Calculated properties

At the GGA-PBEsol level, FrInCu2S2 (No. 12) shows a mean In-site bond distance (CN = 2) of 2.779 Å. At the r²SCAN level, In2ZnSiO4 (C2/m) shows a mean In-site bond distance (CN = 2) of 2.266 Å.